DFT results

Compound; Symmetry; Case; Functional; Remark; Result
FeCl4; I-42m; -; HSE06+D3(BJ); -; largest spin moment on one atom 3.742 μB
CsCrTe2; R3m; -; DFT-PBEsol; -; "largest spin moment on one atom 3.077 μB; magnetocrystalline anisotropy (positive for an easy axis) 0.063 meV/atom; magnetocrystalline anisotropy per volume (positive for an easy axis) 0.326 MJ/m³; orbital moment of the most magnetic element 0.036 μB"
Eu2LuTaO6; Fm-3m; -; PBE+U; -; largest spin moment on one atom 6.740 μB
MnH12TeO9; R3; 3 GPa; DFT-HSE06; -; largest spin moment on one atom 4.628 μB
VBr2I; Ama2; spins parallel; r2SCAN+D3(BJ); -; largest spin moment on one atom 1.897 μB
FeBiO4; I41/a; 6 GPa; DFT-HSE06; doubtful: the result may owe much to the strain of another method's geometry; largest spin moment on one atom 3.055 μB
VSn2Pt2S10; P-3m1; -; HSE06+D3(BJ); -; largest spin moment on one atom 1.181 μB
Cs2NaMnH6; P-3m1; -1.5% (0001) biaxial strain; mBJ; -; largest spin moment on one atom 1.841 μB
CoSnF6; I4/m; magnetic moments reversed on every other (001) plane; DFT-r2SCAN; -; largest spin moment on one atom 2.683 μB
WCoPt2; I4/mmm; magnetic moments reversed on every other (101) plane; SOGGA11; -; largest spin moment on one atom 0.460 μB
K2NaUCl6; Fm-3m; -; PBEsol+U; -; largest spin moment on one atom 2.639 μB
FeGaI6; Cm; at 0.5 GPa; PBEsol0; -; largest spin moment on one atom 3.818 μB